Simulation summary

Q: What does HISS+SOC give for Ca4Cd4SiGe3 (space group I4mm)?
A: The calculated E<sub>g</sub> is 0.00 eV.